DFT results

Task: estimate the r2SCANh result for As1 Cd1 In1 S1 (#29).
Answer: calculated band gap 1.32 eV

Task: estimate the Boltzmann equation in the hybrid HSE06 result for Al1 In1 S3 (#169).
Answer: share of the lattice thermal conductivity that is tunnelling between modes at 300 K by the Boltzmann equation in HSE06 5.56 %, ratio of the best direction's lattice thermal conductivity to the worst's at 300 K by the Boltzmann equation in HSE06 1.29, lattice thermal conductivity in its worst direction at 300 K by the Boltzmann equation in HSE06 3.50 W/(m K), mean width of the phonons, as a share of their frequency, at 300 K by the Boltzmann equation in HSE06 1.92 % and mean lattice thermal conductivity in HSE06 at 300 K 3.83 W/(m K)

Q: What does r2SCAN+U give for lead nickel vanadate (PbNi2V2O8) (#110)?
A: The volume is 12.1 Å³ per atom.

Task: estimate the Boltzmann equation in r2SCAN result for HfTi2N4 (Cmcm) (remark: without scattering by electrons; metallic, and in good metals electrons carry most of the heat; the lattice part leaves out scattering by electrons, so may be too high).
Answer: ratio of the best direction's lattice thermal conductivity to the worst's at 300 K by the Boltzmann equation in r2SCAN 2.67, lattice thermal conductivity in r2SCAN at 300 K in the worst direction 5.16 W/(m K) and mean lattice thermal conductivity at 300 K by the Boltzmann equation in r2SCAN 8.08 W/(m K)

Task: estimate the r2SCAN result for SrTa4O10 (P1).
Answer: net moment 0.00 μB per atom

Q: What does r2SCAN give for RbK2Ho(PO4)2 (P-3m1)?
A: The static permittivity is 9.1.

Task: estimate the r2SCAN result for strontium gallate (SrGa2O4) (#173).
Answer: lattice thermal conductivity along a at 300 K by the Boltzmann equation in r2SCAN 1.05 W/(m K), lattice thermal conductivity along b at 300 K by the Boltzmann equation in r2SCAN 1.05 W/(m K), lattice thermal conductivity along c at 300 K by the Boltzmann equation in r2SCAN 1.12 W/(m K), free path beyond which half of the heat is carried at 300 K by the Boltzmann equation in r2SCAN 7.7 nm, mean lattice thermal conductivity with one isotope of each element at 300 K by the Boltzmann equation in r2SCAN 1.08 W/(m K) and share of the heat-carrying phonons' scattering that is by four-phonon collisions at 300 K by the Boltzmann equation in r2SCAN 15.9 %

Q: What does r2SCAN give for the (0001) Ir1 Mg2 Sn1 surface (#194)?
A: The surface energy is 0.95 J/m².

Task: estimate the HSE06 result for trigonal magnesium arsenide.
Answer: calculated least direct gap 1.70 eV, calculated band gap with spin-orbit coupling 1.49 eV, density 3.49 g/cm³ and energy above competing phases 24 meV/atom
In the lab, Mg3As2 (cubic, Ia-3) shows a band gap of 2.6 eV. In the lab, Mg3As2 (phase not stated) shows a density of 3.148 g/cm³ (298 K, cubic).

Task: estimate the DD-r2SCANH with spin-orbit coupling result for La1 N3 Ta1 (#14).
Answer: excess of the least direct gap over the band gap by DD-r2SCANH 0.11 eV

Task: estimate the r2SCAN result for Ge1 O8 Ti3 (#215).
Answer: lattice thermal conductivity along a at 300 K by the Boltzmann equation in r2SCAN 3.35 W/(m K), lattice thermal conductivity along b at 300 K by the Boltzmann equation in r2SCAN 3.35 W/(m K), lattice thermal conductivity along c at 300 K by the Boltzmann equation in r2SCAN 3.35 W/(m K), free path beyond which half of the heat is carried at 300 K by the Boltzmann equation in r2SCAN 2.0 nm, mean lattice thermal conductivity with one isotope of each element at 300 K by the Boltzmann equation in r2SCAN 3.36 W/(m K) and share of the heat-carrying phonons' scattering that is by four-phonon collisions at 300 K by the Boltzmann equation in r2SCAN 9.2 %

Task: estimate the r2SCAN result for Hf1 N4 Zr2 (#62).
Answer: bulk modulus 240 GPa

Q: What does r2SCAN+rVV10 give for Cu1 S3 Sr1 Y1 (#62)?
A: The density is 4.33 g/cm³, the energy above competing phases is -55 meV/atom and the cohesive energy is 5.25 eV/atom.

Task: estimate the r2SCAN result for the (010) In1 Na3 S3 surface (#15).
Answer: ionization potential 4.84 eV

Task: estimate the DD-r2SCANH with spin-orbit coupling result for Cd2 Mg2 Se3 Te1 (#5).
Answer: calculated band gap 2.82 eV

Task: estimate the DD-r2SCANH with spin-orbit coupling result for Mo1 N3 Y1 (#15).
Answer: excess of the least direct gap over the band gap by DD-r2SCANH 0.22 eV

Q: What does r2SCAN give for Zr2AlSi (Amm2)?
A: The product of λ and the phonons' mean square energy is 172.4 meV² and the logarithmic mean energy of the phonons that couple in r2SCAN is 21.0 meV.

Q: What does an optimally tuned hybrid (PBE-based, with a spin-orbit correction) give for orthorhombic ZnSnN2 (Pna21)?
A: The calculated excess of the least direct gap over the band gap, by the optimally tuned hybrid is 0.00 eV.

Task: estimate the r2SCAN result for Ag1 Dy1 Hg1 (#194) (spin-unpolarized).
Answer: energy of formation -0.42 eV per atom

Task: estimate the Boltzmann equation in r2SCAN result for Al2 Cu2 Se1 Te3 (#5).
Answer: share of the lattice thermal conductivity that is tunnelling between modes at 300 K by the Boltzmann equation in r2SCAN 0.92 %, ratio of the best direction's lattice thermal conductivity to the worst's at 300 K by the Boltzmann equation in r2SCAN 1.15, lattice thermal conductivity in its worst direction at 300 K by the Boltzmann equation in r2SCAN 7.07 W/(m K), mean width of the phonons, as a share of their frequency, at 300 K by the Boltzmann equation in r2SCAN 1.46 % and mean lattice thermal conductivity at 300 K by the Boltzmann equation in r2SCAN 7.69 W/(m K)

Q: What does r2SCAN give for pentavanadium octasulfide (V5S8) (#12)?
A: The net moment is 0.00 μB per atom.

Task: estimate the r2SCAN disordered spins result for Fe13 Si3 (#221) (transition: Curie).
Answer: mean-field Curie temperature from disordered spins 1784 K

Q: What does r2SCAN give for the (111) Ru3 Sn7 surface (#229)?
A: The work function is 4.32 eV.

Q: What does r2SCAN give for Al1 Ga2 Te3 (#12)?
A: The density is 4.69 g/cm³, the energy above competing phases is -1 meV/atom and the cohesive energy is 3.14 eV/atom.